Calculated properties

| compound | system | theory | remark | result |
|---|---|---|---|---|
| α-cristobalite SiO2(101) with 4.9 Q³ silanols/nm² | O atom (in C7H17HfN2O2; bonded to C and Hf; one of 2 alike) of the adsorbed product of the step O-Hf(NEtMe)3* + HCOOH → O-Hf(NEtMe)2(O2CH)* + HNEtMe (earlier: Hf(NEtMe)4 binds at O-H and loses NEtMe as HNEtMe), coverage 0.61 per nm² | r²SCAN ΔSCF on r²SCAN+rVV10 geometries | not checked against measurements; the product may have lower forms | initial-state term of ΔE_B(O 1s) relative to O attached to C in HCOOH gas 1.16 eV |
| bare hexagonal La2O3(0001) | O atom (bonded to Mo, and to La of the surface; one of 2 alike) of intact adsorbed MoO2Cl2, coverage 0.83 per nm² | r²SCAN ΔSCF on r²SCAN+rVV10 geometries | not checked against measurements | initial-state term of ΔE_B(O 1s) relative to O attached to Mo in MoO2Cl2 gas -1.50 eV |
| hydroxylated monoclinic ZrO2(-111) surface (4.5 bridging OH/nm²) | O atom (bonded to O and 3 Zr of the surface) of adsorbed atomic O, coverage 0.75 per nm² | r²SCAN ΔSCF on r²SCAN+rVV10 geometries | its lab check passed, but had no case like this; a bond of the surface opens | ΔBE_initial(O 1s) vs. substrate peak 1.93 eV |